r²SCAN+rVV10 run on trigonal Ta3W3C2N4 (space group #156), N-site P (site 3 of 4), substituted fraction x = 1/16 finished: density of electronic states g(E) within roughly 0.4 eV on either side of the Fermi level = 0.164 states/eV per atom
r²SCAN run on hexagonal Rh3Co7 (space group #187) finished: density of electronic states g(E) within roughly 0.4 eV on either side of the Fermi level = 0.838 states/eV per atom, spin polarization around the Fermi energy = -51.17 %, highest spin moment of any atom = 1.953 μB